Simulation summary

an O vacancy with added H near the interface of amorphous HfO2 on amorphous SiO2, 2.7 Å into the amorphous HfO2 from interface 1 by DFT-r2SCAN (remark: one site in one model; not checked against measurements) -> detachment energy of hydrogen as a free atom, with the charge state staying at +1 3.63 eV, detachment energy of hydrogen as a free atom, with the charge state staying at 0 2.99 eV
O vacancy with added H near the Al2O3/Ge(001) interface, 0.4 Å into the amorphous Al2O3 from interface 1, the upper (001) face of Ge against Al2O3 by DFT-r2SCAN (remark: one site in one model; includes a wider rearrangement of the stack; not checked against measurements) -> E_bind (isolated H atom reference, E_F = E_VBM(Ge), > 0 if bound) 3.35 eV, binding energy E_b with respect to a free H atom (E_F at Ge mid-gap, E_b > 0 if bound) 3.22 eV, H binding energy with respect to the isolated atom, Fermi energy at the conduction-band edge of Ge (positive if binding is favourable) 3.09 eV
N replacing one Si atom near the interface of the Si3N4/Si(001) stack after H addition, 9.0 Å into the Si from interface 2 by DFT-HSE06 (remark: one site in one model; not checked against measurements) -> detachment energy of hydrogen as a free atom, with the charge state staying at +1 2.59 eV
W_Zn with added H near the a-Al2O3/a-InGaZn4O7 interface, 6.9 Å into the amorphous InGaZn4O7 from interface 1 by DFT-r2SCAN (remark: one site in one model; not checked against measurements) -> detachment energy of hydrogen as a free atom, with the charge state staying at +4 1.76 eV, binding energy with respect to atomic H (positive = exothermic binding) at E_F = E_V of amorphous InGaZn4O7 3.50 eV, binding energy of H relative to a free H atom (positive if bound), Fermi level at midgap of amorphous InGaZn4O7 2.84 eV, energy released on binding a free H atom, with the Fermi level at the conduction-band minimum of amorphous InGaZn4O7 2.18 eV
C_O with added H near the a-Al2O3/a-InGa3Zn2O8 interface, 1.8 Å into the amorphous InGa3Zn2O8 from interface 1 by DFT-r2SCAN (remark: one site in one model; includes a wider rearrangement of the stack; an unsure charge correction; the passivant doesn't stay bonded at the defect; its depth differs with its charge; not checked against measurements) -> detachment energy of hydrogen as a free atom, with the charge state staying at +4 1.73 eV
Si on Ga's site with added H near the interface of amorphous Al2O3 on β-Ga2O3(-201), 2.3 Å into the β-Ga2O3 from interface 1 by DFT-HSE06 (remark: one site in one model; its depth differs with its charge; not checked against measurements) -> binding energy (positive if bound) relative to a free H atom (Fermi level at the VBM of β-Ga2O3) 5.35 eV, binding energy (positive if bound) relative to a free H atom (Fermi level at mid-gap of β-Ga2O3) 3.25 eV, binding energy (positive if bound) relative to a free H atom (Fermi level at the CBM of β-Ga2O3) 1.16 eV
C on Si's site with added H near the interface of nitrided SiO2 on the polar faces of 4H-SiC, 3.2 Å into the 4H-SiC from interface 1, the Si face, (0001), of 4H-SiC against nitrided SiO2 by HISS (remark: one site in one model; the passivant doesn't stay bonded at the defect; not checked against measurements) -> detachment energy of hydrogen as a free atom, with the charge state staying at +1 3.84 eV, detachment energy of hydrogen as a free atom, with the charge state staying at 0 2.89 eV, binding energy relative to an isolated H atom (positive if bound) with the Fermi level at the 4H-SiC valence band maximum 3.84 eV, E_bind(H) (isolated-atom reference, exothermic positive, E_F at midgap of 4H-SiC) 2.89 eV
B on Si's site with added H near the interface of pseudomorphic Si0.75Ge0.25 on Si(001), 7.5 Å into the Si from interface 1 by DFT-HSE06 (remark: one site in one model; not checked against measurements) -> E_b vs. free H atom (E_F = E_V of Si0.75Ge0.25, positive when bound) 2.00 eV, H binding energy E_b (free-atom reference, positive if bound, E_F at Si0.75Ge0.25 midgap) 1.54 eV, energy cost of removing the bound H as a free atom with E_F at the conduction band edge of Si0.75Ge0.25 1.09 eV
O vacancy with added H near the interface of SiO2 on the polar faces of GaN, 1.4 Å into the amorphous SiO2 from interface 2, the N face, (000-1), of GaN against SiO2 by HISS (remark: one site in one model; the passivant doesn't stay bonded at the defect; not checked against measurements) -> detachment energy of hydrogen as a free atom, with the charge state staying at +1 4.08 eV, energy cost of removing the bound H as a free atom with E_F at the conduction band edge of GaN 1.58 eV
C_O with added H near the a-SiO2/a-InGaZnO4 interface, 1.2 Å into the amorphous SiO2 from interface 1 by DFT-HSE06 (remark: one site in one model; includes a wider rearrangement of the stack; an unsure charge correction; the passivant doesn't stay bonded at the defect; not checked against measurements) -> binding energy of H relative to a free H atom (positive if bound), Fermi level at midgap of amorphous InGaZnO4 3.60 eV
C_O with added H near the a-Al2O3/a-InGaZnO4 interface, 1.2 Å into the amorphous InGaZnO4 from interface 1 by HISS (remark: one site in one model; includes a wider rearrangement of the stack; the passivant doesn't stay bonded at the defect; not checked against measurements) -> detachment energy of hydrogen as a free atom, with the charge state staying at +2 2.84 eV, detachment energy of hydrogen as a free atom, with the charge state staying at +1 2.79 eV